Computed values

r2SCANh predicts that BiScS<sub>3</sub> in No. 161 ([1-100] axis strained uniaxially by +1.6%) has a calculated minimum direct band gap of 2.509 eV, an energy difference ΔE with respect to the unstrained lattice of 1.209 meV/atom and a longitudinal stress in uniaxial tension (+) or compression (−) of 1.008 GPa.
B3PW91 predicts that RhLiRbCsBr<sub>6</sub> in No. 156 (+3% biaxial strain parallel to (11-20), zero out-of-plane strain) has a calculated minimum direct band gap of 3.398 eV.